hybrid DFT (HSE06) run on Cu2BiSbS2F4 in Amm2, no. 38 finished: ρ = 5.526 g/cm3, average nearest-neighbour interatomic distance = 2.209 angstrom, a-axis lattice constant = 7.135 angstrom, b-axis length = 3.856 angstrom, c-axis lattice parameter = 13.06 angstrom, average distance between Bi and its 8 nearest neighbours = 2.557 angstrom
DFT (r2SCAN) run on RbCdInI6 in P312, no. 149 finished: ρ = 4.304 g/cm3, average nearest-neighbour interatomic distance = 3.031 angstrom, a-axis lattice constant = 7.637 angstrom, c-axis lattice parameter = 8.204 angstrom, average distance between I and its 2 nearest neighbours = 2.973 angstrom
DFT (r2SCAN) run on Mg6SSe5 in P31m finished: ρ = 3.103 g/cm3, average nearest-neighbour interatomic distance = 2.521 angstrom, a-axis lattice constant = 7.245 angstrom, c-axis lattice parameter = 6.743 angstrom, average distance between Mg and its 4 nearest neighbours = 2.552 angstrom
DFT (r2SCAN) run on Sc3Ag3Te4Se2 in C2/m, no. 12 finished: ρ = 6.240 g/cm3, average nearest-neighbour interatomic distance = 2.838 angstrom, a-axis lattice constant = 7.101 angstrom, b-axis length = 12.35 angstrom, c-axis lattice parameter = 6.841 angstrom, β (conventional cell) = 90.48 °
DFT (r2SCAN) run on Zr2TiPd5 in I4/mmm, no. 139 finished: ρ = 9.395 g/cm3, average nearest-neighbour interatomic distance = 2.731 angstrom, a-axis lattice constant = 4.816 angstrom, c-axis lattice parameter = 23.24 angstrom, average distance between Ti and its 14 nearest neighbours = 2.994 angstrom, average distance between Zr and its 14 nearest neighbours = 3.003 angstrom
hybrid DFT (HSE06) run on AlGa4N3As2 in P1, no. 1 finished: ρ = 5.513 g/cm3, average nearest-neighbour interatomic distance = 2.042 angstrom, a-axis lattice constant = 4.945 angstrom, b-axis length = 5.973 angstrom, c-axis lattice parameter = 6.079 angstrom, average distance between Ga and its 2 nearest neighbours = 2.008 angstrom
hybrid DFT (HSE06) run on OsSbS in P2_1/c, no. 14 finished: ρ = 10.40 g/cm3, average nearest-neighbour interatomic distance = 2.406 angstrom, a-axis lattice constant = 6.192 angstrom, b-axis length = 6.134 angstrom, c-axis lattice parameter = 6.209 angstrom, β (conventional cell) = 111.4 ° [lab value: density 10.35 g/cm³ (arsenopyrite type, 298 K, X-ray density)]
DFT (r2SCAN) run on Hf5ZrGa2O2 in Amm2, no. 38 finished: ρ = 11.74 g/cm3, average nearest-neighbour interatomic distance = 2.363 angstrom, a-axis lattice constant = 8.636 angstrom, b-axis length = 3.406 angstrom, c-axis lattice parameter = 11.11 angstrom, average distance between Zr and its 2 nearest neighbours = 2.263 angstrom
HSE06+D3 run on Li2H8AsPC2O6 in P2_1, no. 4 finished: ρ = 2.051 g/cm3, average nearest-neighbour interatomic distance = 1.298 angstrom, a-axis lattice constant = 9.385 angstrom, b-axis length = 4.597 angstrom, c-axis lattice parameter = 9.376 angstrom, β (conventional cell) = 97.21 °
DFT (r2SCAN) run on TaMnNi6 in P4/mmm, no. 123 finished: ρ = 10.49 g/cm3, average nearest-neighbour interatomic distance = 2.537 angstrom, a-axis lattice constant = 5.098 angstrom, c-axis lattice parameter = 3.581 angstrom, average distance between Ni and its 12 nearest neighbours = 2.543 angstrom
DFT (r2SCAN) run on Fe2Co8Ni5Pd in Cm, no. 8 finished: ρ = 9.176 g/cm3, average nearest-neighbour interatomic distance = 2.452 angstrom, a-axis lattice constant = 8.619 angstrom, b-axis length = 5.020 angstrom, c-axis lattice parameter = 8.695 angstrom, β (conventional cell) = 109.0 °
DFT-PBEsol run on Fe6GaGe in Amm2, no. 38 finished: ρ = 8.494 g/cm3, average nearest-neighbour interatomic distance = 2.486 angstrom, average distance between Ge and its 12 nearest neighbours = 2.560 angstrom, average distance between Ga and its 12 nearest neighbours = 2.561 angstrom